DFT results

crystal, symmetry, system, theory, remark, surface formation energy [J/m^2]
(001) NbIrB₃ surface, Cmcm, 6.3 Å thick, r²SCAN, -, 2.6
FeCoGa, I4mm, "(100) surface, 4.3 Å film", HSE, doubtful: it includes the strain energy of another functional's geometry, 1.7
Ag5Cu, Amm2, "(010) surface, 8.4 Å film", HSE12, doubtful: it includes the strain energy of another functional's geometry, 0.9
(112̄0) CoPt₂Ni surface, R3̄m, 12.0 Å thick, r²SCAN+rVV10, doubtful: it includes the strain energy of another functional's geometry, 2.5
(100) ScZr₂Co surface, Pnma, 6.2 Å thick, GGA-PBEsol, -, 1.9
(101̄0) SrSiV₂O₈ surface, P3̄, 4.6 Å thick, GGA-PBEsol, -, 0.8
HfZr2MoC4, C2/m, "(010) surface, 6.4 Å film", HSE12, doubtful: it includes the strain energy of another functional's geometry, 3.2
(110) cubic elpasolite Cs₂KInCl₆ surface, -, 7.7 Å thick, HSE, -, 0.1
(100) Hf₄Rh₃Zn surface, I4/mmm, 9.2 Å thick, SevenNet-l3i5 (machine-learned potential), -, 1.1
(311) L12 MnPt₃ surface, -, 3.5 Å thick, HSE, doubtful: it includes the strain energy of another functional's geometry, 2.0
AmCl3, P63/m, "(0001) surface, 8.2 Å film", r²SCAN+SOC, doubtful: it includes the strain energy of another functional's geometry, 0.3
(010) IrGaAl₄ surface, I4₁/amd, 4.2 Å thick, PET-OMAD-S (machine-learned potential), -, 1.3